DFT results

Task: estimate the r2SCAN with HSE06 band edges result for the point defect Co(In) in Ga1 In1 O4 Zn1 (R3m) (in the growth that favours it most, with chemical potentials relative to the elements of 0 eV for Co and -0.98 eV for In) (remark: not checked against measurements).
Answer: formation energy (charge +1, Fermi level at VBM) 0.05 eV, formation energy (charge 0, Fermi level at VBM) 1.21 eV, formation energy (charge -1, Fermi level at VBM) 3.83 eV and formation energy ΔEf with the Fermi level at the center of the bandgap 1.21 eV

Q: What does r2SCAN ΔSCF give for the (Ga(Zr)–C(O)) defect complex in m-ZrO₂ (charge +1, on the O site with 3 Zr at 2.05 to 2.16 Å, atom: C with 2 O at 1.43 to 1.44 Å, 1 Ga at 1.89 Å and 1 Zr at 2.40 Å, part of the defect) (remark: such values missed their lab check; less sure, as charge may have moved towards the hole)?
A: The C 1s BE shift referenced to the C_i defect with charge +4 is -6.71 eV and the final-state contribution to the C 1s core-level shift relative to interstitial C in charge state +4 is -1.11 eV.

Q: What does LAK with a full core hole on r2SCAN geometries give for the mean spectrum of 8 random O atoms in amorphous Ga-Zn-O with Ga:Zn = 5:1 (defect-free, quenched sample 1, 1 eV broadening, energy scale calibrated to ZnO's measured peak) (remark: such values missed their lab check; a learned potential made the glass)?
A: The O K-edge XANES onset energy at σ = 0.25 Mb is 532.69 eV, the normalized first moment of the O K-edge XAS spectrum over 528–548 eV is 538.77 eV and the photon energy hν of the single maximum in the O K-edge photoabsorption cross-section is 534.7 eV.

Task: estimate the r²SCAN result for a Si dangling bond bonded back to two Si atoms and one O atom near the interface between SiO₂ and Si(001), model 3 (0.7 Å into the Si from interface 2, total charge +1, reaction: Si-H + H in a bond of the channel → bare Si + H2) (remark: one path at one site in one model; the H2 is bound to the site; only H's modes are counted; the same calculation in HSE06 missed its lab check).
Answer: vibrational zero-point term in the forward activation barrier for ¹H -0.138 eV, zero-point energy correction to the forward activation energy, with deuterium -0.098 eV, ΔZPE‡_rev (H) -0.128 eV, zero-point energy correction to the reverse barrier for deuterium -0.090 eV, zero-point vibrational energy (ZPVE) correction to the energy of reaction, with H -0.011 eV and zero-point energy correction to the reaction energy, with deuterium -0.008 eV